Within ωB97M-V/SMD//B3LYP-D4 with no outer waters, aqueous [Sn(OH)2(H2O)] (distorted trigonal pyramidal, singlet) is found to have a bond order between tin and coordinated OH⁻ from Wiberg analysis of 0.64 and a Sn–OH2 Wiberg bond index of 0.26.